[rigid-ion Morse (force field)] β-cristobalite SiO2 [I-42d, No. 122] (remark: doubtful): ΔE relative to the rutile structure = -184.9 meV/atom